Simulation summary

Calculations on SrPdIn2 [Cmcm, orthorhombic] with r2SCAN yield a plasma energy of 4.4 eV, a root mean square Fermi speed of 0.66 ×10⁶ m/s, a states of both spins at Fermi level of 0.42 per eV per atom, an electron phonon coupling lambda of 0.37, a transport electron phonon coupling of 0.36 and a phonon energy below which half of the transport coupling lies of 9.9 meV.
Calculations on valence-band holes in Rh2UO6 [P42/mnm, tetragonal] with r2SCAN + SOC (remark: The undoped crystal's own electrons and holes change the coefficient by 10 μV/K or more up to 10¹⁹ per cm³ at 600 K and up to 10²⁰ at 900 K, and the second set's often at heavier doping and lower temperature too. Those values hang on the gap, and on giving electrons and holes the same relaxation time. r2SCAN usually makes a gap too narrow. HSE06 gives these bands a gap of 1.95 eV) yield a highest power factor over relaxation time (300 K) of 20 ×10¹⁰ W/(m K² s), a highest power factor over relaxation time (600 K) of 33 ×10¹⁰ W/(m K² s) and a highest power factor over relaxation time (900 K) of 36 ×10¹⁰ W/(m K² s).
With r2SCAN, we obtain for Hf2ZrNi4Bi4 [I-42m, tetragonal] a rms displacement along one axis at 298 K (Hf) of 0.067 Å, a rms displacement along one axis at 298 K (Zr) of 0.068 Å, a rms displacement along one axis at 298 K (Ni) of 0.075 Å and a rms displacement along one axis at 298 K (Bi) of 0.073 Å.
With r2SCAN, we obtain for Zn3As2O6 [P21/c] (at 600 K) a lattice thermal conductivity (a) of 0.89 W/(m K), a lattice thermal conductivity (b) of 1.3 W/(m K) and a lattice thermal conductivity (c) of 0.84 W/(m K).
Calculations on BaEr2Se4 [Pnma, orthorhombic] (evaluated at temperature T = 600 K) with r2SCAN+rVV10 yield a lattice thermal conductivity (a) of 0.97 W/(m K), a lattice thermal conductivity (b) of 1.9 W/(m K) and a lattice thermal conductivity (c) of 1.1 W/(m K).
With r2SCAN, we obtain for Ga3AsS3 [Cm, monoclinic] a largest Pockels coefficient of 3.58 pm/V, a largest n3r of 58.3 pm/V and a largest n3r over the permittivity along the field of 6.38 pm/V.
Calculations on Sm2O2S [P-3m1] with r2SCAN (remark: without LO-TO splitting) yield a highest zone-center phonon frequency of 446 cm-1.
With r2SCAN, we obtain for Ba3SrN2F2 [Cm, monoclinic] a strongest infrared line of 206 cm-1, a strongest infrared line's intensity of 1015 km/mol, a total infrared intensity of 6364 km/mol and a highest polar longitudinal frequency of 451 cm-1.